Computed values

Crystal	System	Theory	Remark	Result
wurtzite GaN with In on 8.33% of the cation sites	(0001) film at +3% biaxial strain, one quasi-random Ga44In4N48 cell, single domain	DFT-LDA	not checked against measurements	stiffness coefficient C11 299 GPa; stiffness coefficient C12 91 GPa; stiffness coefficient C13 88 GPa; stiffness coefficient C33 327 GPa; stiffness coefficient C44 94 GPa
wurtzite AlN with Be on 18.8% of the cation sites and compensating vacancies on 6.25% of the N sites	stress-free, one quasi-random Al39Be9N45 cell	r2SCAN+rVV10	-	(Z*_11 + Z*_22)/2 of Al, mean, with axis 3 along c 2.48 e; average Born effective charge of Al, ∥ c 2.63 e; (Z*_11 + Z*_22)/2 of Be, mean, with axis 3 along c 1.57 e; average Born effective charge of Be, ∥ c 1.72 e; (Z*_11 + Z*_22)/2 of N, mean, with axis 3 along c -2.47 e; average Born effective charge of N, ∥ c -2.62 e
gas-phase reaction Pt(PMe3)4 → Pt(PMe3)3 + PMe3	-	a collision-limit estimate on ωB97M(2)//PBE0-D3(BJ)	not checked against measurements	log₁₀ of the upper-bound high-pressure-limit rate coefficient in s⁻¹ at 200 °C 8.2; log₁₀ of the upper-bound high-pressure-limit rate coefficient in s⁻¹ at 300 °C 10.4; log₁₀ of the upper-bound high-pressure-limit rate coefficient in s⁻¹ at 400 °C 11.9
the gas-phase ligand exchange MoOCl4 + SiH3N(CH3)2 → MoO(N(CH3)2)Cl3 + SiH3Cl	-	ωB97M-V//ωB97X-D3(BJ)	not checked against measurements	ΔH_rxn at 298 K -88.9 kJ/mol; ΔG_rxn (100 °C, 1 bar) -88.0 kJ/mol; ΔG_rxn (200 °C, 1 bar) -87.2 kJ/mol; ΔG_rxn (300 °C, 1 bar) -86.4 kJ/mol; ΔG_rxn (400 °C, 1 bar) -85.4 kJ/mol
amorphous multicomponent oxide with In, Ga and Zn cations in a mole ratio of 2:2:1	O atom (bonded to 2 Ga and 1 Zn at 1.82 to 1.99 Å), undefected host, quenched structure no. 4	LAK on r2SCAN geometries	such values missed their lab check; a learned potential made the glass	¹⁷O quadrupolar coupling constant C_Q 4.82 MHz
monoclinic (P21/c) HfO2 with Al on 3.12% of the cation sites and V on 3.12% of the cation sites	stress-free, one quasi-random Hf30AlVO64 cell	r2SCAN+rVV10	-	density 9.845 g/cm³; effective polar optical phonon frequency 335 cm^-1
hydroxylated α-Al2O3(0001) termination with 15.3 μ-OH/nm²	surface O atom (bonded to H and Al, and to Al of the adsorbate; accepting an H bond from O, donating an H bond to O; 0.4 Å above the adsorbate-free surface's top heavy atom) beside intact adsorbed AlMe, surface coverage 0.73 nm⁻²	r2SCAN on r2SCAN+rVV10 geometries	at best metastable, as a reacted form is lower; a bond of the surface opens	atoms-in-molecules (AIM) charge on O in the ground state -1.53 e; O Bader charge (core-hole state, incl. hole charge) -0.96 e
solid Sc(C5HMe4)2(allyl) (C5HMe4 has SMILES Cc1c(C)c(C)[cH-]c1C)	molecular solid, space group: P21/c, formula units per primitive cell: 4	PBE0-D4//rev-vdW-DF2	the same calculation in rev-vdW-DF2 missed its lab check on differences between like compounds	static sublimation energy without vibrational contributions 104.8 kJ/mol; ΔH_sub(298 K) estimated as ΔE_static − 2RT 99.9 kJ/mol; DFT-D4 dispersion term in the electronic sublimation energy 122.3 kJ/mol